Simulation summary

Task: estimate the r²SCAN result for an O atom (neighbours Ga at 1.91 Å (which has 4 O), Zn at 1.93 Å (4 O), Zn at 2.13 Å (4 O), In at 2.18 Å (3 O); 2.52 Å from the defect) at an O vacancy (charge 0; the missing O was bonded to 3 In and 1 Zn; nearest metals In at 1.3 Å, In at 2.1 Å, Zn at 2.2 Å, In at 2.9 Å and Ga at 3.0 Å) in amorphous form of InGaZnO₄ (remark: not checked against measurements; a learned potential made the glass; with the core hole its sign may differ).
Answer: initial-state contribution to the O 1s binding energy shift from the average over O atoms in the defect-free film 0.36 eV and defect-induced initial-state shift in the O 1s binding energy of the same atom 0.57 eV